Compound & Symmetry & System & Functional & Calculated smallest direct gap [eV] \\
\hline
BaCa$_{2}$PBi & #99 & - & DD-r2SCANH & 2.185 \\
LT-TiPtGe & - & - & DSH+SOC & 2.332 \\
MgCd$_{2}$Se$_{3}$ (magnesium cadmium selenide) & #36 & -1% (001) biaxial strain & LAK & 2.145 \\
TlInCl3 & R3 & +1.5% biaxial strain in the (0001) plane, other dimensions held & DD-r2SCANH & 4.248 \\
Cd$_{5}$OTe$_{4}$ & #119 & - & r2SCAN meta-GGA & 0.898 \\
ordered Ga$_{0.5}$Al$_{0.5}$N & #160 & external pressure of 2 GPa & DFT (PBEsol) & 2.714 \\
Al$_{2}$NP & #156 & - & CAM-B3LYP & 3.603 \\
ZnSnCl6 & R-3 & - & DFT (PBEsol) & 1.839 \\
SrCa$_{3}$Ge$_{2}$O$_{8}$ & #6 & - & r2SCAN meta-GGA & 3.476 \\
CaPbCl$_{2}$I$_{2}$ & #2 & - & HSE06 hybrid DFT & 4.086 \\
ordered Ge$_{0.25}$Si$_{0.75}$ & #115 & +2.4% strain along [100], no Poisson relaxation & r2SCAN-L & 0.636 \\
Sc$_{2}$InAlN$_{4}$ (scandium indium aluminum nitride) & #65 & -3% biaxial (100) strain at constant perpendicular cell length & HSE06 hybrid DFT & 1.880 \\